Computed values

Pt₂AgTe₃ (#164) by EV93 (remark: doubtful: the average over energy may be far from the value at the Fermi level itself, and can even change the other way) → density of states within about 0.4 eV of the Fermi level 0.301 states/eV per atom
cobalt(II) selenide (#164), P-on-Se substitution, sublattice concentration 1/18 by MGGAC → density of states within about 0.4 eV of the Fermi level 0.937 states/eV per atom